Compound; Space group; System; Theory; Energy measured from that of the R3m ordering with an unlike-pair fraction of 43% [meV/atom]
rhombohedral Al2Ga2BP5; R3m, No. 160; R3m chemical order, 0% hetero-pairs; r²SCAN; 0.583